DFT results

compound  space group  method  result
Ga4CuNi3La2  P-4m2  r²SCAN  Cu quadrupolar coupling constant CQ (absolute value) 14.3 MHz; position of the highest-frequency peak in the copper NQR spectrum 7.13 MHz
WLi4O5  P-1  r²SCAN  band gap pressure coefficient 5.6 meV/GPa; computed band-gap deformation potential dE_g/d ln V -0.52 eV; computed slope of the minimum direct gap vs. ln(V/V0) -0.06 eV; bulk modulus 92.5 GPa